Simulation summary

- 4H-SiC (P63mc), Ni on Si's site, 4H polytype, charge -1, spin 3/2, on the hexagonal site of Si, about C3v symmetry, nucleus: Ni with 4 C at 1.97 to 1.99 Å, part of the defect and with the most spin: DD-PBE0 on HSE06 geometries (remark: transition-metal guests' couplings missed their lab check; the orbital term is left out, and may be large) axial ⁶¹Ni hyperfine coupling b (A∥ = a + 2b) 0.27 MHz
- diamond cubic Si (Fd-3m), Ni on Si's site, charge +1, spin 1/2, about C3v symmetry, nucleus: Ni with 4 Si at 2.28 to 2.29 Å, part of the defect and with the most spin: PBEsol on HSE06 geometries (remark: transition-metal guests' couplings missed their lab check; sensitive to the k-mesh; rough, as it's sensitive to the k-mesh; the orbital term is left out, and may be large) axial ⁶¹Ni hyperfine coupling b (A∥ = a + 2b) -22.4 MHz
- monoclinic HfO2 (P21/c), Ni on Hf's site, charge -1, spin 1/2, about C1 symmetry, nucleus: Ni with 6 O at 1.86 to 2.22 Å, part of the defect and with the most spin: DD-PBE0 on HSE06 geometries (remark: transition-metal guests' couplings missed their lab check; the ground state is unsure; the orbital term is left out, and may be large) axial ⁶¹Ni hyperfine coupling b (A∥ = a + 2b) -66.1 MHz